## rhombohedral LAO in R-3c, complex of substitutional calcium on the lanthanum site and an aluminum-site vacancy
r2SCAN meta-GGA results
remark: a level of Ca_La–v_Al may be missing
metastable charge-state transition level (-1/-2) referenced to the VBM: 0.75 eV
metastable charge-state transition level (-2/-3) referenced to the VBM: 0.58 eV
metastable charge-state transition level (-3/-4) referenced to the VBM: 0.53 eV

## quartz (silicon dioxide) in P3<sub>2</sub>21, complex of substitutional aluminum on the silicon site and substitutional carbon on the oxygen site
HSE06 hybrid DFT results
metastable charge-state transition level (+2/+1) referenced to the VBM: 1.92 eV
metastable charge-state transition level (+2/+1) under the CBM: 5.89 eV

## m-hafnia, complex of substitutional barium on the hafnium site and substitutional carbon on the oxygen site
r2SCAN meta-GGA results
remark: Ba_Hf–C_O(-2) is lower with its parts further apart
metastable charge-state transition level (-2/-3) referenced to the VBM: 4.02 eV

## hexagonal germania, complex of substitutional phosphorus on the germanium site and interstitial hydrogen
r2SCAN meta-GGA results
metastable charge-state transition level (+2/+1) referenced to the VBM: 3.34 eV

## ZrSiO4 in I41/amd, F on O's site next to F on O's site
HSE06 hybrid DFT results
remark: F_O–F_O(0) is lower with its parts further apart; the host may rearrange around F_O–F_O(0)
metastable charge-state transition level (+1/0) referenced to the VBM: 4.59 eV
metastable charge-state transition level (+1/0) under the CBM: 1.88 eV

## monoclinic zirconium dioxide in P2<sub>1</sub>/c, complex of interstitial hydrogen and an oxygen interstitial
HSE06 hybrid DFT results
metastable charge-state transition level (+3/+2) referenced to the VBM: 0.92 eV
metastable charge-state transition level (+3/+2) under the CBM: 4.36 eV
metastable charge-state transition level (+2/+1) referenced to the VBM: 0.72 eV
metastable charge-state transition level (+2/+1) under the CBM: 4.57 eV
metastable charge-state transition level (+1/0) referenced to the VBM: 2.63 eV
metastable charge-state transition level (+1/0) under the CBM: 2.66 eV

## sinoite (disilicon dinitride oxide), complex of substitutional carbon on the nitrogen site and oxygen on the nitrogen site
r2SCAN meta-GGA results
remark: C_N–O_N(0) is lower with its parts further apart; C_N–O_N(-1) is lower with its parts further apart
metastable charge-state transition level (0/-1) referenced to the VBM: 4.88 eV

## β-Ga2O3 in C2/m, Ge on Ga's site next to a vacancy of O
r2SCAN meta-GGA results
metastable charge-state transition level (+2/+1) referenced to the VBM: 0.67 eV